Computed values

Li2CuPdF6 (space group P1) was studied in DFT (r2SCAN), where its enthalpy of formation equals -2.2 eV per atom.
Rb3KAu2Bi2 (space group Pm) was studied in r²SCAN+rVV10, where its energy above the ground-state hull equals 2 meV/atom, its cohesive energy (E_coh) equals 2.50 eV per atom, its crystal density equals 6.18 g/cm3 and its formation energy per atom including spin-orbit coupling equals -0.463 eV per atom.
Ac3Si2O7Cl3 (space group P2_1) was studied in DFT (r2SCAN), where its actinium 6d occupation number per atom equals 1.1, its VBM-referenced center of mass of the occupied Ac 6d partial DOS equals -2.29 eV, its actinium 5f occupation number per atom equals 0.4, its VBM-referenced center of mass of the occupied Ac 5f partial DOS equals -1.75 eV, its silicon 3p occupation number per atom equals 0.9 and its VBM-referenced center of mass of the occupied Si 3p partial DOS equals -3.72 eV.
Within DFT (r2SCAN), CeAg2UO2Se2 (space group P4mm) is found to have a silver 4d occupation number per atom of 9.8, an Ag 4d-band center vs. E_F (occupied states) of -5.80 eV, a cerium 5d occupation number per atom of 1.3, a Ce 5d-band center vs. E_F (occupied states) of -5.61 eV, a cerium 4f occupation number per atom of 1.2 and a Ce 4f-band center vs. E_F (occupied states) of -0.99 eV.